First-principles data

kagome FeSn (space group No. 191); DFT-r2SCAN; imaginary part of the interband dielectric function at 3 eV 8.5; imaginary part of the interband dielectric function at 5 eV 13
WCoP2 (space group No. 194); DFT-r2SCAN; λ_dip (reflectance) 520 nm; dip reflectance 43 %
LaRh6GeAs3 (space group P-6m2); DFT-r2SCAN; DOS at the Fermi level 0.50 per eV per atom
YbZn2P2 (space group No. 164); DFT-r2SCAN; electron occupation of the 5d subshell per ytterbium atom 2.0; electron occupation of the 4f subshell per ytterbium atom 13.8; centre of gravity of the occupied Yb 4f states with respect to the Fermi energy -0.28 eV; electron occupation of the 3d subshell per zinc atom 10; centre of gravity of the occupied Zn 3d states with respect to the Fermi energy -8.38 eV; electron occupation of the 3p subshell per phosphorus atom 4.4
Ba3Te2Se (space group Immm); r2SCAN+rVV10; conduction-band density-of-states effective mass 0.92 m₀; effective conduction band density of states (300 K) 2.2e+19 cm^-3; splitting between the lowest and second-lowest conduction bands 0.43 eV; effective mass (holes) 0.69 m₀; hole density-of-states effective mass 0.87 m₀; effective DOS N_v (T = 300 K) 2.1e+19 cm^-3
Hf6IrAl2 (space group P-62m); DFT-r2SCAN; electric field gradient V_zz at Al 3.28 ×10²¹ V/m²; Al-site field-gradient asymmetry parameter 0.00; magnitude of C_Q(Al) 11.6 MHz; highest-frequency Al NQR line 3.48 MHz
Pd14AuGe (space group No. 38); DFT-r2SCAN; electron occupation of the 4p subshell per germanium atom 2.5; centre of gravity of the occupied Ge 4p states with respect to the Fermi energy -4.44 eV
Mg4PdIn3 (space group No. 123); DFT-r2SCAN; theoretical bandgap energy 0.00 eV
V2Mn3Ga (space group Cmmm); DFT-r2SCAN; imaginary part of the interband dielectric function at 3 eV 20; imaginary part of the interband dielectric function at 5 eV 9.9
CaCr2S4 (space group No. 74); DFT-r2SCAN; electron occupation of the 3d subshell per chromium atom 4.7; barycentre of the filled part of the Cr 3d band referenced to the valence band edge E_v -2.13 eV; electron occupation of the 3p subshell per sulfur atom 4.9; barycentre of the filled part of the S 3p band referenced to the valence band edge E_v -2.76 eV
Sr2Pt8P (space group Amm2); DFT-r2SCAN; volume-normalised absorption cross-section of a small spherical particle in water over 400–700 nm 16 μm²/μm³; volume-normalised absorption cross-section of a small spherical particle in water over 700–1350 nm 4.3 μm²/μm³
TiRuPdAl (space group No. 99); DFT-r2SCAN; intensity reflection coefficient at 450 nm 50 %; intensity reflection coefficient at 550 nm 47 %; intensity reflection coefficient at 633 nm 50 %; intensity reflection coefficient at 650 nm 50 %
CrCo5P (space group No. 123); DFT-r2SCAN; width of the hyperbolic region 0.00 eV; average interband ε₂ between 800 and 2500 nm 52
Rb2VCl4F (space group P4/mmm); r2SCAN+U+rVV10; energy separation to the next valence band of the same spin 0.00 eV
C6H3ClN2O5 (space group No. 4); DFT-HSE06; theoretical bandgap energy 2.58 eV
Rb2K3NaI6 (space group No. 12); r2SCAN+rVV10; electric field gradient V_zz at Rb 0.50 ×10²¹ V/m²; Rb-site field-gradient asymmetry parameter 0.11; magnitude of C_Q(Rb) 1.63 MHz; highest-frequency Rb NQR line 0.816 MHz; electric field gradient V_zz at Na -0.091 ×10²¹ V/m²; Na-site field-gradient asymmetry parameter 0.31
Li4Cu2GaGe (space group No. 115); DFT-r2SCAN; ω_p 6.53 eV; rms electron group velocity at E_F 9.00 ×10⁵ m/s; product of resistivity and mean free path 10.7 ×10⁻¹⁶ Ω m²; lowest plasma frequency ω_p 5.84 eV; largest principal plasma frequency 6.85 eV; ρ_0λ along the best axis 9.72 ×10⁻¹⁶ Ω m²
Al2PuCmO6 (space group No. 8); r2SCAN+U; VBM offset between the two spin channels 1.57 eV; width of the fully spin-polarized energy window above the CBM 0.84 eV
Rb2VTe3 (space group No. 2); r2SCAN+rVV10; convex hull distance ΔE_hull 27 meV per atom; E_coh per atom 3.22 eV atom⁻¹; mass per unit volume 4.20 g cm⁻³; formation enthalpy with spin-orbit coupling -0.868 eV atom⁻¹
C4H10ClNO3 (space group No. 4); DFT-HSE06; theoretical bandgap energy 6.81 eV
Ba2MgSb2 (space group No. 36); r2SCAN+rVV10; G-modulus 18.7 GPa; modulus of elasticity in tension 47.0 GPa; Poisson ratio 0.26; mass per unit volume 4.73 g cm⁻³; modulus of hydrostatic compression 32.0 GPa; universal anisotropy index A^U 0.65
La3MgZn2 (space group P4/mmm); DFT-r2SCAN (remark: metallic, and in good metals electrons carry most of the heat); bulk-to-shear modulus ratio 1.91; P-wave velocity V_P 3.58 km/s; transverse sound velocity 1.99 km/s; mean sound velocity v_m 2.21 km/s; T_D 217 K; minimum lattice thermal conductivity κ_min 0.46 W/m-K
PrPt (space group Cmcm); DFT-r2SCAN; imaginary part of the interband dielectric function at 0.5 eV 33; imaginary part of the interband dielectric function at 0.75 eV 24; imaginary part of the interband dielectric function at 1 eV 13; imaginary part of the interband dielectric function at 1.25 eV 10; imaginary part of the interband dielectric function at 1.5 eV 9.8; imaginary part of the interband dielectric function at 2 eV 14
Sc3Mg2Pd3 (space group No. 193); DFT-r2SCAN; ω_p 2.94 eV; rms electron group velocity at E_F 2.62 ×10⁵ m/s; product of resistivity and mean free path 16.6 ×10⁻¹⁶ Ω m²; lowest plasma frequency ω_p 2.82 eV; largest principal plasma frequency 3.17 eV; ρ_0λ along the best axis 13.8 ×10⁻¹⁶ Ω m²